According to r2SCAN, a Ta$_{W}$ center in tetragonal Pd$_4$MoW [P4/mmm] (1 in 9) has a DOS near E$_F$ (about ±0.4 eV) of 0.713 states/eV per atom.
At the r2SCAN level, a La$_{Y}$ center in tetragonal In$_2$ZnY [P4/mmm] (1 in 8) shows an energy of substitution of 0.22 eV.
According to HISS, a (010)-oriented surface of monoclinic Ba$_2$N$_2$At [C2/c] (6.6 Å film) (remark: doubtful: it includes the strain energy of another functional's geometry) has a surface energy per unit area of 0.35 J/m2.
At the HSE06 level, a (11-20)-oriented surface of trigonal NiRhRu$_4$ [P3m1] (4.0 Å film) shows a work function Φ of 4.35 eV.
According to r²SCAN+rVV10, a Ge$_{Sc}$ (q = 0) center (site 3 of 3) in triclinic Sc$_5$GeSe$_5$ [P-1] (33-atom cell) has a DOS near E$_F$ (about ±0.4 eV) of 0.202 states/eV per atom.
According to r2SCAN, an Al$_{Sc}$ (q = 0) center in tetragonal AlSc$_2$Y [P4/mmm] (32-atom cell) has a DOS near E$_F$ (about ±0.4 eV) of 1.105 states/eV per atom.
According to DD-r²SCANH, a neutral O vacancy (2-fold site) in NiBi2PtO6 [R3] (30-atom cell) has a calculated widest band gap in the vicinity of the Fermi level of 1.937 eV, a calculated highest occupied to lowest unoccupied eigenvalue gap of 1.937 eV, a net spin magnetic moment per cell of 6 Bohr magnetons and a largest local spin magnetic moment μ$_{spin}$ of 1.694 Bohr magnetons.
According to r2SCAN, a neutral Hf vacancy (site 2 of 2) in Hf2ZrVSe8 [P2/m] (24-atom cell, from the pure elements) (remark: doubtful: it includes the strain energy of another functional's geometry) has an energy of formation of 7.71 eV.